At the GGA-PBEsol level, the band of the free N-H stretch of weakly hydrogen-bonded NH2 bonded to Hf and Si (one mode per cell) at the reacting site after the step N-H* + Hf(NEtMe)4 → N-Hf(NEtMe)3* + HNEtMe on (101) surface of α-cristobalite SiO₂ with 4.9 NH₂ groups per nm² (1.6 nm² cell) (remark: such values missed their lab check in r2SCAN+rVV10; one of several forms of this termination; the product may have lower forms) shows a vibrational frequency in the harmonic approximation of 3333 cm-1.